Simulation summary

r2SCAN+rVV10 with HSE06 band edges predicts that a film of La2Hf2O7(110) on Cu3VS4(110) has a valence offset (film less substrate) of -2.22 eV and a conduction offset (film less substrate) of 1.68 eV.
r2SCAN+rVV10 with HSE06 band edges gives a film of Mg2Si(111) on BaAgP(0001) a valence offset (film less substrate) of -0.40 eV and a conduction offset (film less substrate) of -0.60 eV.
r2SCAN+rVV10 with HSE06 band edges predicts that a film of LaCuOSe(101) on KNdTe2(0001) (remark: 4f levels left out) has a valence offset (film less substrate) of -0.19 eV and a conduction offset (film less substrate) of 0.85 eV.
r2SCAN+rVV10 with HSE06 band edges predicts that C2/m Lu2Si2O7(110) on P-3m1 MgBr2(0001) has a valence offset (film less substrate) of 0.06 eV and a conduction offset (film less substrate) of 1.33 eV.
r2SCAN+rVV10 with HSE06 band edges gives a film of LaYO3(001) on CsICl2(01-12) a valence offset (film less substrate) of -0.14 eV and a conduction offset (film less substrate) of 3.01 eV.
r2SCAN+rVV10 with HSE06 band edges gives a film of Ba3P4(010) on AlGaAs2(100) [zincblende (110)] a valence offset (film less substrate) of 0.62 eV and a conduction offset (film less substrate) of -0.06 eV.
r2SCAN+rVV10 with HSE06 band edges predicts that a film of Rh2O3(001) on cubic ZrO2(110) has a valence offset (film less substrate) of 0.58 eV and a conduction offset (film less substrate) of -1.85 eV.
r2SCAN+rVV10 with HSE06 band edges gives a film of BaSe(100) on PbSe(100) a valence offset (film less substrate) of -1.18 eV.